DFT results

- loss of one F atom from adsorbed CF3 to the Ru(0001) surface, leaving CF2* and F*: optB88-vdW//rev-vdW-DF2 (remark: the same calculation in rev-vdW-DF2 missed its lab check) reaction barrier measured from the adsorbed reactant 0.09 eV
- surface reaction HCOOH(ad) → CHOH(ad) + O(ad) on ethylbenzene-modified Mo(110) (1.7 molecules nm⁻²), 1.75 nm² cell, PhEt: ethylbenzene: rev-vdW-DF2 (remark: this method missed its lab check on clean surfaces' barriers; the search may have missed a lower arrangement of the layer) reaction barrier measured from the adsorbed reactant 0.53 eV, reverse barrier height, Eb,rev, from products at infinite separation on the surface 1.60 eV
- reaction cod* → cyclo[CH2CH2CHCHCH2CHCHCH]* + H* on Rh(211), cod: 1,5-cyclooctadiene: r2SCAN+rVV10//rev-vdW-DF2 (remark: the same calculation in rev-vdW-DF2 missed its lab check; the slab's lower magnetic state isn't used) reaction barrier measured from the adsorbed reactant 0.29 eV, TS energy vs. gas-phase reactant -2.87 eV